compound & space group & theory & result \\
\hline
Co$_{8}$S$_{9}$Cl$_{60}$ & P2, No. 3 & r2SCAN & volume per atom 24 Å³/atom \\
TlBiS$_{2}$ (thallium bismuth sulfide) & R$\bar{3}$m, No. 166 & r2SCAN & formation enthalpy -0.5 eV per atom \\
Ni$_{3}$In$_{2}$Sb & P$\bar{6}$m2, No. 187 & r2SCAN & volume per atom 17 Å³/atom \\
Bi$_{2}$(CN$_{2}$)$_{3}$ & R$\bar{3}$c, No. 167 & HSE06 & calculated E$_{g}$^dir 2.92 eV; calculated band gap with SOC 1.84 eV \\
AgAu$_{3}$Se$_{2}$ & R$\bar{3}$m, No. 166 & HSE06, on the structure from r²SCAN+rVV10, of the electrons alone, at long wavelengths & HSE06 birefringence 0.368; HSE06 refractive index 3.036 \\
Rb$_{3}$Sn$_{2}$F$_{7}$ & Fmm2, No. 42 & TASK & calculated E$_{g}$^dir − E$_{g}$ (TASK) 0.00 eV \\
PtSeS & C2/m, No. 12 & r2SCAN & EPC constant λ at an n-type doping level of 0.1 electrons/atom (r2SCAN) 0.55; logarithmic average phonon frequency ω$_{log}$ at a doping of 0.1 electrons per atom in r2SCAN 16.9 meV; r2SCAN-based critical temperature for superconductivity in anisotropic theory under n-type doping of 0.1 electrons per atom 3.2 K; SC transition temperature (r2SCAN, electron-doped, 0.1 e⁻/atom) 3.1 K \\
CuAlSi$_{2}$As$_{4}$ & I$\bar{4}$, No. 82 & r2SCAN & m$_{e}$* 0.38 m0 \\
HfZrN$_{2}$ & R$\bar{3}$m, No. 166 & PBEsol & net magnetization 0.0 μB per atom \\
AgAuTe4 & P2/c & r²SCAN+rVV10 & net magnetization 0.0 μB per atom \\
ThSbAs & I4/mmm, No. 139 & PBEsol, harmonic & minimum PBEsol ω$_{opt}$ at Γ (< 0 if imaginary) 60 cm-1; ω$_{max}$(Γ) (PBEsol, no NAC) 165 cm-1; PBEsol-calculated frequency of the lowest-lying cell-doubling phonon (negative for an unstable mode) 35 cm-1; most negative imaginary-mode wavenumber calculated with the PBEsol functional (0 if none) 0 cm-1; maximum phonon frequency (PBEsol) 178 cm-1; average phonon frequency (PBEsol) 118 cm-1 \\
CsNb$_{2}$HO$_{5}$ & I4$_{1}$md, No. 109 & PBE0 & net magnetization 0.0 μB per atom \\